DFT-r2SCAN run on V9Mn8Fe2 in #166, (10-11) facet finished: surface energy γ = 2.43 J m-2
r2SCAN+rVV10 run on GaAlS3 in Cc, (201) surface finished: surface energy γ = 0.65 J m-2
r2SCAN+U+rVV10 run on CaNi4O8 in #166, (01-18) facet finished: surface energy γ = 0.99 J m-2
DFT-r2SCAN run on Al2SiO in #166, (01-15) facet finished: surface energy γ = 0.37 J m-2
r2SCAN+rVV10 run on Li7BiS2 in #62, (011) facet finished: surface energy γ = 0.62 J m-2
DFT-r2SCAN run on Ni12Ir4Ge10BAs5 in #1, (101) facet, non-spin-polarized finished: surface energy γ = 1.24 J m-2
DFT-r2SCAN run on Mg2ZnS3 in #36, (310) facet finished: surface energy γ = 0.58 J m-2
DFT-r2SCAN run on Ti4SiN3 in P63/mmc, (10-12) surface finished: surface energy γ = 1.95 J m-2
DFT-r2SCAN run on TiTaFeCoAs2 in #25, (010) facet, non-spin-polarized finished: surface energy γ = 2.38 J m-2
DFT-r2SCAN run on CoRuOsAu2Al4 in Cmcm, (010) surface, no spin finished: surface energy γ = 1.08 J m-2
DFT-r2SCAN run on Cu2S3 in #156, (01-13) facet finished: surface energy γ = 0.36 J m-2
DFT-r2SCAN run on MgMo2Si2 in #127, (210) facet finished: surface energy γ = 2.13 J m-2
DFT-r2SCAN run on CaPd6Ag in #123, (114) facet finished: surface energy γ = 1.23 J m-2
DFT-r2SCAN run on AgAu2 in #164, (01-11) facet finished: surface energy γ = 0.89 J m-2
DFT-r2SCAN run on NaLaTi2O6 in Pmn21, (012) surface finished: surface energy γ = 1.19 J m-2
DFT-r2SCAN run on BiAs2P7 in #14, (010) facet finished: surface energy γ = 0.04 J m-2